Computed values

With r²SCAN, we obtain for a monoclinic AuIn8Bi2(001) slab in C2/m, #12 (14.5 Å film) (remark: doubtful) a mean density of states in a window of roughly ±0.2 eV centred on EF of 0.327 states/eV per atom.

Calculations on a tetragonal Ti5GeSb2(101) slab in I4/mcm, #140 (6.9 Å film) with BEEF-vdW yield a mean density of states in a window of roughly ±0.2 eV centred on EF of 1.318 states/eV per atom.

Calculations on a tetragonal SrIrGe3(100) slab in I4mm, #107 (8.9 Å film) with r²SCAN+SOC yield a mean density of states in a window of roughly ±0.2 eV centred on EF of 0.440 states/eV per atom.

With DFT-LDA, we obtain for a tetragonal TaRh(101) slab in P4/mmm, #123 (18.2 Å film) a mean density of states in a window of roughly ±0.2 eV centred on EF of 0.773 states/eV per atom.

Calculations on a tetragonal SrCo2Sb2(101) slab in I4/mmm, #139 (12.0 Å film) with r²SCAN yield a mean density of states in a window of roughly ±0.2 eV centred on EF of 0.484 states/eV per atom, a spin polarisation of the electronic states near the Fermi level of -0.33 % and a maximum atom-resolved spin moment of 1.801 μ_B.

Calculations on a rhombohedral Sr2LaRh(11-20) slab in R3m, #160 (10.4 Å film) with HSE03 yield a mean density of states in a window of roughly ±0.2 eV centred on EF of 0.747 states/eV per atom.

Calculations on the (100) surface of ZrPd7As2 in I4/mmm (8.1 Å film) with r²SCAN yield a mean density of states in a window of roughly ±0.2 eV centred on EF of 0.453 states/eV per atom.

With HSE, we obtain for a tetragonal Sc4Ru3Fe(100) slab in I4/mmm, #139 (6.7 Å film) a mean density of states in a window of roughly ±0.2 eV centred on EF of 0.431 states/eV per atom, a spin polarisation of the electronic states near the Fermi level of -15.00 % and a maximum atom-resolved spin moment of 3.406 μ_B.

With GGA-PBEsol, we obtain for the (001) surface of cubic neptunium dodecaboride (NpB12) in Fm-3m, #225 (11.1 Å film) a mean density of states in a window of roughly ±0.2 eV centred on EF of 0.550 states/eV per atom and a spin polarisation of the electronic states near the Fermi level of 45.16 %.

With HSE12s, we obtain for the (010) surface of Zr3Ti2N5 in Immm (4.4 Å film) (remark: doubtful) a mean density of states in a window of roughly ±0.2 eV centred on EF of 0.413 states/eV per atom.

Calculations on the (100) surface of Mg3Ru in I4/mmm (6.1 Å film) with HISS (remark: doubtful: the cell's symmetry or starting geometry may have kept it from a lower structure) yield a mean density of states in a window of roughly ±0.2 eV centred on EF of 0.359 states/eV per atom.

With HISS, we obtain for a tetragonal ordered Sn0.5Ge3.5C(100) slab in I-4m2, #119 (3.7 Å film) (remark: doubtful) a mean density of states in a window of roughly ±0.2 eV centred on EF of 0.198 states/eV per atom.